First-principles data

compound & symmetry & case & theory & result \\
\hline
LuSeO3Cl & Pnma & (010) surface, 10.2 Å film & HISS & calculated smallest direct gap 6.690 eV \\
tetragonal Ti₃Fe₄Ga & P4/mmm & (1 1 0) surface plane, film thickness 8.2 Å & SOGGA & E_vac − E_F 4.53 eV \\
trigonal BaCaAu₂As₂ & P3̄m1 & (112̄0) surface plane, film thickness 11.1 Å & HSEsol+SOC & E_vac − E_CBM 3.60 eV \\
trigonal ordered PtS₀.₂₅Se₁.₇₅ & P3m1 & - & r²SCAN+D3(BJ)-ATM & mean density of states in a window of roughly ±0.4 eV centred on E_F 0.144 states/eV per atom \\
hexagonal Hf₄GaSnN₂ & P6̄m2 & - & HSE12s & calculated electronic band gap 0.00 eV \\
Cs2IrOCl5 & Cmcm & F substituting for O, 1 in 4 & LDA & calculated max. energy gap near E_F 0.654 eV; calculated HOMO-LUMO gap 0.000 eV \\
hexagonal SrCaPd₄In₂ & P6̄m2 & neutral indium vacancy, 32-atom supercell & HSE06 & mean density of states in a window of roughly ±0.4 eV centred on E_F 0.366 states/eV per atom \\
Fe7Co & I4/mmm & - & PBEsol & unit-cell edge length a 3.951 Å; lattice constant c 11.21 Å \\